Calculated properties

LDA (VWN) gives TaNb3V2N6 [P3m1] (+1.5% biaxial strain in the (0001) plane) an average DOS within approximately ±0.4 eV of the Fermi level of 0.205 states/eV per atom.